DFT results

crystal	symmetry	system	theory	remark	result
NbTe2Br2	C2/m	-	HSE06	-	computed least direct gap 0.88 eV; computed band gap with spin-orbit coupling 0.75 eV
InCu4Mn	F-43m	-	r²SCAN	-	lead of parallel spins with both orders on one structure 68.1 meV per magnetic atom; change of the lead of parallel spins for each 1% more volume -0.73 meV per magnetic atom; excess volume of parallel spins over the opposed order -0.11 %; size of the moments with parallel spins over that in the opposed order 1.00
GdSi2	Fd-3m	-	r²SCAN	-	formation energy -0.31 eV/atom
U2O3Cl4	C2/m	-	r2SCAN+rVV10	-	formation energy -2.66 eV/atom
Fe7Zn	Im-3m	-	r²SCAN	-	formation energy 0.00 eV/atom
inverse spinel Mn2NiO4	Imma	element: Mn	PBEsol+U+V	-	mean U by linear response 7.61 eV; mean V to the ligands by linear response 1.11 eV; d share of the valence-band top by PBEsol+U+V 18 %
LaZnIn	P63/mmc	-	r²SCAN	-	formation energy -0.56 eV/atom
Zr2H3	Ia-3d	-	PBEsol	-	density 6.09 g/cm³; states at Fermi level 0.37 per eV per atom
Mg2PbF6	P4/mmm	-	HSE06	-	formation energy -3.22 eV/atom
NaClO4He4	F-43m	-	PBE0	-	volume 15.9 Å³/atom
AlTlSi2Te6	P1	-	r2SCAN+rVV10	-	volume 33.2 Å³/atom
NH4PCl4	P21	-	PBE+D3	-	density 1.73 g/cm³
VU3Sb5	P63/mcm	-	PBE	-	largest atomic moment 2.27 μB; magnetisation 0.48 T; size of the spin polarisation at Fermi level 86 %; lead of parallel spins over the best other order 15 meV per magnetic atom
CrNbO4	Cmmm	-	r2SCAN+U	-	volume 10.8 Å³/atom
PCl5	P-43m	-	rev-vdW-DF2	-	magnetic moment 0.00 μB/atom
IrTeBr	P3m1	-	r2SCAN+rVV10	-	formation energy -0.31 eV/atom
TaPaRb2Se6	Fm-3m	-	HSE06	-	computed least direct gap 0.34 eV; computed band gap with spin-orbit coupling 0.15 eV
Mn4MgS8	R-3m	-	r²SCAN	the magnetic order is undecided	largest atomic moment 4.08 μB; magnetisation 0.20 T; size of the spin polarisation at Fermi level 7 %; lead of parallel spins over the best other order -20 meV per magnetic atom
VLiF3	P-31c	-	r2SCAN+rVV10	-	largest atomic moment 2.19 μB; magnetisation 0.00 T; lead of parallel spins over the best other order -164 meV per magnetic atom
MgZnTe2	Pna21	-	r2SCAN+rVV10	-	density 4.66 g/cm³; energy above competing phases 17 meV/atom; cohesive energy 2.89 eV/atom
BiThLu	P4/nmm	-	r2SCAN+rVV10	-	bulk modulus 77 GPa
cubic Sn3Y	-	-	r²SCAN	-	shear modulus 14.2 GPa; Young's modulus 40 GPa
SnCoTh	P-62m	-	r²SCAN	-	computed band gap 0.00 eV
Pt2EuSb2	P4/nmm	-	r²SCAN	-	density 11.36 g/cm³; energy above competing phases 16 meV/atom; cohesive energy 4.59 eV/atom; states at Fermi level 0.60 per eV per atom